First-principles data

At the rev-vdW-DF2 level, substitutional Pd at the Ni site 5.0 Å below the Ni/Si-terminated NiSi(010) surface (unit cell with b < a < c) shows a height of Pd above the clean surface's top atoms of -4.94 Å, a displacement of Pd from the lattice site of 0.05 Å, a distance from Pd to the nearest Si of 2.37 Å, a distance from Pd to the nearest Ni of 2.68 Å, a Bader charge of Pd of -0.89 e and a largest displacement of a host atom of 0.14 Å.
At the rev-vdW-DF2 level, Pd in place of one Ru atom 3.9 Å below the stepped Ru(10-15) surface shows a height of Pd above the clean surface's top atoms of -3.87 Å, a displacement of Pd from the lattice site of 0.01 Å, a distance from Pd to the nearest Ru of 2.67 Å, a Bader charge of Pd of -0.26 e and a largest displacement of a host atom of 0.06 Å.